Simulation summary

crystal; space group; case; theory; remark; result
BAs (F-43m) with C on 6.25% of the B sites (2.3×10²¹ cm⁻³); -; periodic array of neutral dopants, at the undoped r2SCAN lattice, no spin-orbit coupling; HSE06 on r²SCAN geometries; not checked against measurements; "height of the Fermi level above the conduction band bottom for rigid-band doping of the pure crystal to the same free-electron density 0.450 eV; Fermi-level DOS of the undoped crystal in the rigid-band approximation (RBA) at the same electron density n 9.2e+21 per eV per cm³"
amorphous In-Ga oxide (In:Ga = 2:1); -; "O atom (bonded to 3 In and 1 Ga; 3.72 Å from the defect) at interstitial H (charge +1; as a hydroxyl; nearest metals In at 2.5 Å, In at 2.7 Å, Ga at 2.7 Å, In at 2.7 Å and In at 2.9 Å)"; LAK on r²SCAN geometries; "such values missed their lab check; a learned potential made the glass"; nuclear quadrupole coupling constant C_Q of ¹⁷O -2.55 MHz
α-cristobalite SiO2(101) with a single-silanol density of 4.9 nm⁻²; -; "band of the O-H stretch of weakly hydrogen-bonded OH bonded to Si (the higher in wavenumber of 2 such; one mode per cell) at the reacting site before the step O-HfI3* + H2S → O-HfI2(SH)* + HI (earlier: HfI4 binds at O-H and loses I as HI), 1.6 nm² surface cell"; rev-vdW-DF2; not checked against measurements; infrared intensity I⊥ (per cell, field perpendicular to the surface plane) 1.7 km/mol
amorphous In-Ga-Zn oxide (In:Ga:Zn = 1:4:1); -; "O atom (bonded to 2 Ga and 1 Zn; 3.66 Å from the defect) at interstitial H (charge +1; as a hydroxyl; nearest metals Ga at 2.3 Å, Ga at 2.4 Å, Zn at 2.5 Å, Zn at 2.6 Å and Ga at 3.1 Å)"; r2SCAN; "such values missed their lab check; a learned potential made the glass"; "nuclear quadrupole coupling constant C_Q of ¹⁷O 6.15 MHz; EFG tensor asymmetry 0.34"
an O vacancy with added NH near the interface of amorphous Al2O3 on amorphous In3GaZn2O8; -; 0.4 Å into the amorphous In3GaZn2O8 from interface 1; HSE06; "one site in one model; shallow levels aren't counted; the passivant doesn't stay bonded at the defect; includes a wider rearrangement of the stack; a more oxidized form may be more stable"; thermodynamically stable charge state with EF at the valence band maximum of amorphous In3GaZn2O8 6 e
α-AlF3(01-12) with one extra AlF3 formula unit; -; ligand transfer F* + BBr3 → Br* + BFBr2, which hands Br to the added Al atom (originally bonded to 5 F), 1.92 nm² supercell; RPBE//r²SCAN+rVV10; "r2SCAN+rVV10 missed its lab check on barriers; a more strongly bound state lies off this path; the barrier may be largely the molecule's release from another site"; maximum energy climb along the path through desorption, from any state to a later one 0.80 eV
Zn 5-atom cluster supported on TiN(111) with a complete O layer occupying the next layer of N sites; -; lowest-energy isomer identified, without surface reaction; RPBE; "the same calculation in r2SCAN+rVV10 missed its lab check; a larger cell may hold a lower, longer shape; an idealized termination"; "average adatom–adatom binding energy per atom of the cluster, isolated-adatom reference (positive = attractive) 0.27 eV; E_(N−1) + E1 − EN (adsorbed clusters and isolated adatom) 0.22 eV; energy per atom above the bulk-metal reference 0.46 eV; mean adsorption energy per atom relative to free atoms (positive = exothermic) 0.28 eV; fragmentation energy, N → 3 + 2 atoms, both fragments adsorbed 0.65 eV"
a-ZrF4; -; reaction Zr* + TMEDA(g) → Zr(TMEDA)* (TMEDA = tetramethylethylenediamine) at a top Zr atom (originally bonded to 6 F), 1.39 nm² supercell; RPBE//r²SCAN+rVV10; "not checked against measurements; one site of one small amorphous model"; reaction energy of the ligand uptake step 0.02 eV
dissociation of adsorbed RuCl2(CO)3 into adsorbed RuCl(CO)3 and Cl on H-precovered Ru(0001) (9.8 H atoms per nm²); -; supercell area of 1.02 nm²; harmonic transition-state theory on rev-vdW-DF2; "this method missed its lab check on clean surfaces' barriers; may be too fast, as any rise to the separated fragments isn't counted"; "200 °C forward rate constant, log10(k/s⁻¹) 11.8; 300 °C forward rate constant, log10(k/s⁻¹) 12.0; 400 °C forward rate constant, log10(k/s⁻¹) 12.1; log10(sr) at 300 °C, with sr the reactive sticking coefficient without blocking by the layer 0.0"
B4C; Cm; silver at an interstitial site; HSE06; the guest may have taken a host atom's site; "nearest-neighbour distance dNN of Ag (neighbour: C), charge -2 2.02 Å; nearest-neighbour distance dNN of Ag (neighbour: C), charge -3 2.02 Å"
reactant complex of the gas-phase protolysis Sc(Me-amd)Cp2 + HCl → ScCp2Cl + HMe-amd; -; "singlet; HMe-amd: N,N'-dimethylacetamidine, Me-amd: N,N'-dimethylacetamidinate"; ωB97X-D3(BJ); -; "r(Sc–N) of the scissile bond 2.20 Å; scandium-nitrogen bond order from Mayer analysis for the bond that the reaction breaks 1.00; r(H–Cl) of the scissile bond 1.36 Å; hydrogen-chlorine bond order from Mayer analysis for the bond that the reaction breaks 0.83; r(Sc–Cl) for the bond made in the reaction 4.44 Å; Mayer bond order of the Sc–Cl bond formed in the reaction 0.03"
a-InZnO (In:Zn = 1:2); -; "Zn atom (bonded to 4 O; to 5 O without the defect; 3.53 Å from the defect) at interstitial H (charge -1; as a hydroxyl; nearest metals Zn at 2.7 Å, In at 2.7 Å, Zn at 2.8 Å, Zn at 3.1 Å and Zn at 3.1 Å)"; HSE06 on r²SCAN geometries; "such values missed their lab check; a learned potential made the glass; it may ionize in a larger cell; metals trap two of the electrons, and in HSE06 such forms are almost never as stable as charge +1; includes a lasting rearrangement of the glass"; zinc-67 quadrupolar coupling C_Q -9.9 MHz